1. Ta₂N₃F (C2/m): the RPA on the rivals' mixture (on r²SCAN's orbitals) energy relative to the competing phase assemblage in the random-phase approximation 43 meV per atom